DFT results

When Si on Ta's site in ferroelectric LiTaO3 [R3c] is calculated with DD-RSH-CAM (remark: this method missed its lab check), the most positive thermodynamically stable charge state is 3 e and the lowest stable charge state is -1 e. When gaseous Fe(CO)3(SMe2) (name: tricarbonyl(dimethyl sulfide)iron) is calculated with ωB97M-V//ωB97X-D3(BJ) (remark: not checked against measurements; a ground state's spin is unsure; spin-contaminated), the vertical electron affinity EA_v is 0.54 eV. When an O atom (neighbours Ga at 1.87 Å (which has 4 O), Ga at 1.87 Å (5 O), Ga at 1.90 Å (5 O)) in amorphous phase of In-Ga-Zn-O with 2:2:1 cation stoichiometry (pristine, quenched model 2, 1 eV broadening, energies calibrated against the measured ZnO peak) is calculated with r2SCAN with half a core hole (remark: not checked against measurements; a learned potential made the glass), the O K-edge peak absorption cross section (single peak) is 1.70 Mb. When Rh(CH2CHCH) adsorption on Si-terminated MnP-type RhSi(011), axes ordered b < a < c is calculated with optB88-vdW//rev-vdW-DF2 (remark: the same calculation in rev-vdW-DF2 missed its lab check), the formation energy relative to Rh(s), CH4(g) and H2(g) is 2.97 eV. When rutile-type TiO2 (film orientation: (111), strain: 25% of full match to MoO2, space group: C2/c, axes: ideal rutile cell with a ≤ b, single domain, temperature: 0 K, fixed strain) is calculated with LDA (remark: the same calculation in r2SCAN+rVV10 missed its lab check; undoped rutile TiO2 comes out much too soft), the effective out-of-plane k value over ±1 MV/cm is 223, the out-of-plane ΔP at 1 MV/cm is 19.63 μC/cm2 and the out-of-plane energy storage density at 1 MV/cm is 9.35 J/cm³. We ran LAK on SrGe2 [P-3m1] (r2SCAN structure) and found that its ρλ along the a axis at constant λ is 105 ×10⁻¹⁶ Ω m², its c-axis ρ₀λ figure of merit in the constant-mean-free-path approximation is 282 ×10⁻¹⁶ Ω m² and its constant-mean-free-path ρλ (harmonic mean over the three principal axes) is 133 ×10⁻¹⁶ Ω m². We ran binary-encounter-Bethe (BEB) theory on Hartree-Fock orbitals with an ωB97M-V threshold on gaseous MoH (name: molybdenum monohydride) (remark: not checked against measurements; Hartree-Fock's electronic state may differ from DFT's) and found that its maximum total electron-impact ionization cross section is 6.71 Å² and its position of the maximum in the electron ionisation cross-section is 58 eV. We ran r2SCAN ΔSCF on r2SCAN+rVV10 geometries on a C atom (bonded to 3 H and Pt; C-Pt 2.03 Å; one of 2 alike) of intact adsorbed Pt(MeCp)Me3 on bare Si(100), with buckled dimers (p(2×2)) (coverage 0.85 per nm²) (remark: not checked against measurements; partly dissociated, with a bond stretched by over 18%; at best metastable, as a reacted form is lower) and found that its initial-state part of the C 1s shift (relative to C bonded to 3 H and Pt in gaseous Pt(MeCp)Me3) is 1.65 eV. When Ni_i in tetragonal ZrO2 [P42/nmc, #137] is calculated with r2SCAN with HSE06 band edges (remark: a lower state may be missing; less sure for a partly filled d or f shell; the host's gap may be too narrow), the (2+/+) CTL above the VBM is 3.47 eV, the (2+/+) CTL below the CBM is 2.24 eV, the (+/0) CTL above the VBM is 4.29 eV and the (+/0) CTL below the CBM is 1.42 eV. We ran HSE06 on r2SCAN+rVV10 geometries on α-PbO2-type TiO2 with 1 Lu for Ti and 1 F for O in 8 formula units (lowest arrangement found, stress-free, space group P1) (remark: not checked against measurements; the α-PbO2-type cell's phonons weren't tested; 4f levels left out) and found that its calculated VBM–CBM gap is 4.35 eV. When calcium- and titanium-codoped wurtzite GaN, with 4.17% and 4.17% of cation sites occupied, respectively (cell and ions relaxed to zero stress, one Ga44Ca2Ti2N48 SQS cell, single ferroelectric domain) is calculated with r2SCAN+rVV10 (remark: not checked against measurements), the elastic constant C11 is 333 GPa, the elastic constant C12 is 136 GPa, the elastic constant C13 is 106 GPa, the elastic constant C33 is 354 GPa and the elastic constant C44 is 88 GPa. When the aqueous equilibrium H2SO3 ⇌ HSO3⁻ + H⁺ (ligand, in any protonation state: sulfite) is calculated with ωB97M-V/C-PCM//B3LYP-D4 with no outer waters and a literature proton hydration energy (remark: the same calculation in ωB97M-V/SMD missed its lab check), the acid ionization constant (pK_a) at 25 °C is -0.9. We ran scalar-relativistic r2SCAN on an isolated pair of neutral Ar and Os atoms (lowest electronic state found) and found that its highest occupied molecular orbital energy at a separation of 0.3 Å is -5.62 eV, its highest occupied molecular orbital energy at a separation of 0.35 Å is -6.70 eV, its highest occupied molecular orbital energy at a separation of 0.4 Å is -6.50 eV, its highest occupied molecular orbital energy at a separation of 0.45 Å is -6.53 eV, its highest occupied molecular orbital energy at a separation of 0.5 Å is -6.71 eV and its highest occupied molecular orbital energy at a separation of 0.6 Å is -6.79 eV. When Hf_Si–C_Si in β-Si3N4 (charge 0, C1 but nearly Cs symmetry, local vibrational mode: the 2nd highest of 2) is calculated with r2SCAN (remark: may lie within the host's longitudinal optical band), the fraction of the mode's kinetic energy localized on the defect's C atom is 0.54, the fraction of the mode's kinetic energy on an N atom 1.40 Å from the defect's C (larger fraction of 2 such atoms) is 0.11, the fractional contribution to the mode's kinetic energy from the smaller contributor of 2 nitrogen atoms 1.40 Å from the defect's carbon is 0.11 and the vibration angle of the defect's C atom with respect to the c-axis is 1 °. We ran DD-PBE0 on HSE06 geometries on H_i–Si_Al in sapphire (Al2O3) (charge -1, spin 1/2, about C3 symmetry, nucleus: Si with 1 H at 1.41 Å and 3 O at 1.80 Å, part of the defect and with the most spin) and found that its spin density integrated over the atom's Voronoi cell is 0.559 electrons. We ran HSE06 on r2SCAN geometries (VASP) on Bi on Si's site at the quadruple Shockley stacking fault (4,4) on (0001) in hexagonal SiC [P63mc, #186] (4H host, Zhdanov sequence running toward the Si-terminated surface, +1 charge state, energy zero at its bulk hexagonal site on the polar SF's lower-energy side) (remark: not checked against measurements; uncertain by about 0.01 eV from the potential step across the fault) and found that its segregation energy E_seg (negative if favourable) in locally hexagonal stacking, 0.9 Å from the fault centre on the anion-face side is 0.127 eV and its E_site at d = 1.6 Å from the fault center (cation-face side, cubic layer) is 0.196 eV. We ran LAK on r2SCAN geometries on bulk InP (F-43m) in which 1.56% of the indium sites are occupied by beryllium (impurity density 3.1×10²⁰ cm⁻³) (neutral dopants in a periodic supercell, lattice constants fixed at the undoped r2SCAN+rVV10 values, without SOC) (remark: the same calculation in HSE06 missed its lab check) and found that its Burstein–Moss shift ΔEBM (undoped host, rigid bands, same hole concentration) is 0.209 eV, its optical effective mass of the undoped host at the same hole concentration in the rigid-band approximation is 0.537 m_e and its unscreened plasmon energy of the undoped host at matched hole density in the rigid-band approximation (RBA) is 0.887 eV. We ran DD-r2SCAN on Pd_Al in AlN (minimum-energy configuration at every charge state) (remark: not checked against measurements) and found that its trace of the relaxation volume tensor for q = +1, EF at the VBM is 5.2 Å3, its relaxation volume ΔV_rel of the +1 charge state, Fermi energy at the conduction band edge is 12.2 Å3, its rate of change of the formation energy with equibiaxial tensile strain in (001), charge +1, Fermi level at the top of the valence band is -106 meV/% and its formation energy change per unit tensile strain under [100] uniaxial stress, q = +1, EF at the valence band maximum is -38 meV/%. When Ir adatom on free-standing graphene with a hexavacancy (one six-membered ring missing) whose 6 rim atoms are replaced by N is calculated with RPBE on r2SCAN+rVV10 geometries (remark: the same calculation in r2SCAN+rVV10 missed its lab check), the E_ads at the most favorable site, referenced to the isolated atom, positive for binding is 4.43 eV and the energy relative to an adatom on the pristine sheet at its deepest site is -3.78 eV. We ran r2SCAN+rVV10 on HCl-covered rutile TiO2(110) (1.7 HCl/nm², initially bare) (surface unit cell of 1.15 nm²) (remark: sensitive to the slab's thickness) and found that its vacuum potential energy step change from the unmodified surface, relative to the deep-slab potential is 0.22 eV. We ran r2SCAN + a Boltzmann size-effect model on cubic Li2AgSn [F-43m, #216] ((111) single crystal, transport along [10-1], fully diffuse surface scattering (p = 0)) (remark: not checked against measurements; its bulk resistivity comes from a calculation that missed its lab check) and found that its 295 K resistivity of a 5 nm-thick film is 21.6 μΩ cm, its 295 K resistivity of a 10 nm-thick film is 15.3 μΩ cm and its 295 K resistivity of a 20 nm-thick film is 12.0 μΩ cm. When the gas-phase reaction CoCp2 → Co + [CH]1[CH][CH][CH]([CH]2[CH][CH][CH][CH]2)[CH]1 is calculated with r2SCAN-D4//PBE0-D3(BJ) (remark: the same calculation in ωB97M-V missed its lab check on main-group barriers; the saddle lies below the separated products; a ground state's spin is unsure; a bond opens before this saddle, over an unknown barrier; the products need a change of spin), the enthalpy barrier at 298 K for one step is 268.1 kJ/mol. We ran r2SCAN on an O atom (bonded to 2 In, 1 Ga and 1 Zn; 2.89 Å from the defect) at an O vacancy holding one H (charge -1; as H on metal; the missing O was bonded to 1 In and 2 Ga; nearest metals Ga at 1.8 Å, In at 2.1 Å, Ga at 2.7 Å, In at 3.2 Å and Zn at 3.3 Å) in amorphous phase of In-Ga-Zn-O with 2:1:1 cation stoichiometry (remark: not checked against measurements; a learned potential made the glass; it may ionize in a larger cell; metals trap two of the electrons, and in HSE06 such forms are almost never as stable as charge +1; includes a lasting rearrangement of the glass; without the cell's charged background, about 0.2 eV higher per unit of positive charge; with the core hole its sign may differ) and found that its initial-state ΔBE(O 1s) vs. the O mean in the defect-free film is 0.54 eV and its O 1s binding energy shift in the initial-state approximation, relative to the same atom without the defect is 0.17 eV. When an O atom (bonded to 3 Ga at 1.84 to 2.01 Å) in amorphous gallium zinc oxide with an atomic Ga:Zn ratio of 1:1 (defect-free, melt-quenched sample 2) is calculated with LAK on r2SCAN geometries (remark: such values missed their lab check; a learned potential made the glass), the NQCC C_Q for ¹⁷O is 5.66 MHz.